W-Ag compound W3Ag (Immm, No. 71) | PET-OMat-S (machine-learned potential) | bulk modulus: 231 GPa
CsAcSe2 (P63/mmc) | DFT (LDA) | bulk modulus: 35 GPa
Sc8Si5C (I-4) | DFT-PBEsol | bulk modulus: 90 GPa
AuBO2 (Cc, No. 9) | DFT-PBEsol | bulk modulus: 27 GPa
La-Pd-Al compound LaPd2Al (Pmmn, No. 59) | DFT-PBEsol | bulk modulus: 86 GPa
Cu-Ag compound CuAg (P-3m1, No. 164) | PET-OMat-S (machine-learned potential) | bulk modulus: 108 GPa
Nb-Mo compound NbMo4 (R-3m, No. 166) | PET-OMat-S (machine-learned potential) | bulk modulus: 234 GPa
BiIn2SbO8 (Immm, No. 71) | DFT-PBEsol | bulk modulus: 159 GPa
PtHf2Se4Te2 (Cm, No. 8) | PET-MAD-S 1.6+D3(BJ) (machine-learned potential) | bulk modulus: 33 GPa
Cd7Se3Te4 (R3m) | Stillinger-Weber (force field) | bulk modulus: 47 GPa
In5ScN6 (P31m) | GFN1-xTB (tight binding) | bulk modulus: 80 GPa
CaAlF6 (calcium aluminum fluoride) (Fm-3m, No. 225) | DFT-HSE06 | bulk modulus: 59 GPa